We ran HSE06 ΔSCF on r²SCAN+rVV10 geometries on an O atom (in C3H5O2; bonded to C, and to Si of the surface) of reacted EtCOOH (split into C3H5O2 (on Si) and H (on O)) on dried amorphous SiO2, with strained, exposed Si and 1.4 free OH per nm² (coverage 0.69 per nm²) (remark: its lab check passed, but had no case like this; one small patch, and a learned potential made the glass; the surface is metastable, as it has a lower form; other products may be lower) and found that its O 1s core ionization energy (relative to the vacuum level of the surface with no adsorbate, calibrated using one experimental peak) is 539.09 eV and its ΔE$_{B}$(O 1s) relative to the substrate line is 0.93 eV.